First-principles data

SevenNet-l3i5 (machine-learned potential) run on molybdenum monophosphide (MoP) in P6̄m2 finished: ΔEf = -0.7 eV/atom
r2SCAN run on Ta₄N₅ in I4/m, Nᵢ[0] defect, supercell of 36 atoms finished: DOS within ~0.4 eV of EF = 0.155 states/eV per atom
PBEsol run on diamond cubic elemental silicon(111) surface, 12.6 Å film with H-terminated surfaces (remark: doubtful: it includes the strain energy of another functional's geometry) finished: E_surf with the bulk solid and H₂ molecules as reference states = 0.148 J m-2
HSE06@PBE run on Ga₃AlAs₄ in P3m1 finished: calculated widest gap in the density of states around EF = 1.120 eV, calculated energy gap between occupied and unoccupied states = 1.120 eV; vs experiment: Ga0.75Al0.25As (alloy, F-43m): band gap = 1.81 eV (film, 300 K, direct, reflectivity)
WC run on GaAlAs2 in P3m1, (11-20) surface, 4.0 Å film finished: calculated minimum vertical band gap = 1.954 eV
PBEsol run on CSi₉ in I4̄m2, P_Si defect (site 1 of 5), 1/45 substitution finished: DOS within ~0.4 eV of EF = 0.104 states/eV per atom
vdW-DF-cx run on potassium germanium fluoride (K₂GeF₆) in P3̄, Va_K[0] defect, supercell of 27 atoms finished: M_tot per cell = 1 μB, largest atomic spin magnetic moment = 0.076 μB
PBE run on Co₃PdSi₄ in R3, Ga_Co defect, 1/12 substitution (remark: doubtful: it includes the strain energy of another functional's geometry) finished: energy of substitution = 3.0 eV